DFT results

With r²SCAN+D3(BJ), we obtain for VZnGa [P6₃/mmc] a formation energy of -0.12 eV/atom. Calculations on YPd₂ [Fd-3m] with GGA-PBEsol (remark: doubtful: two programs disagree under PBEsol) yield a formation energy of -0.81 eV/atom. With rVV10, we obtain for LiZrRhPb [F-43m] a formation energy of -0.47 eV/atom. With LDA, we obtain for Ti₈GaC₄ [I4/m] (remark: doubtful: it includes the strain energy of another functional's geometry) a formation energy of -0.76 eV/atom.